First-principles data

crystal & space group & case & functional & remark & result \\
\hline
Ga4Al3InAs6Sb2 & Cm & - & N12 & doubtful: it includes the strain energy of another functional's geometry & energy relative to the composition-weighted average of Ga2Al2As3Sb and Ga2In2As3Sb in their Cmm2 forms 6.677 meV/atom \\
BiSbSeTe2 & - & isolated sheet & MGGAC & doubtful & electron affinity (EA) 4.30 eV \\
monoclinic Nb2W2S5Se3 & No. 8 & neutral vacancy on the Se sublattice (site 3 of 3), relative to the pure elements, supercell of 24 atoms & r²SCAN & doubtful: it includes the strain energy of another functional's geometry & formation energy 3.28 eV \\
tetragonal NbFeNi2 & No. 139 & - & r2SCAN+rVV10 & - & electronic density of states near the Fermi level (within about 0.4 eV) 0.643 states/eV per atom; DOS spin polarization near E_F -40.48 %; maximum local spin moment 2.525 μ_B \\
AgCu4 & C2/m & (001) surface, 12.4 Å film & MACE-MPA-0 (machine-learned potential) & - & γ_surf 1.43 J/m² \\
rhombohedral MgSc4PdCu2 & No. 166 & (11-20) slab, 4.7-Å-thick slab & r²SCAN & - & electronic density of states near the Fermi level (within about 0.2 eV) 0.937 states/eV per atom \\
tetragonal Pd2AgCu5 & No. 139 & neutral vacancy on the Pd sublattice, 32-atom simulation cell & PBEsol & - & electronic density of states near the Fermi level (within about 0.4 eV) 0.343 states/eV per atom \\
Ti3C2Si & P63/mmc & Zr substituting for Ti (3-fold site), 1 in 24 & MACE-MPA-0 (machine-learned potential) & - & substitution energy 0.30 eV \\